Simulation summary

Ag impurity at the hcp Ru (11$\bar{2}$4)[1$\bar{1}$00] symmetric tilt GB (number of solute atoms per unit GB area = 1.55 nm⁻²) was studied in RPBE (remark: the same calculation in r2SCAN missed its lab check), where its ΔE$_{seg}$ of the lowest-energy segregation site vs. the most stable bulk Ru site (negative = favourable) equals -1.19 eV.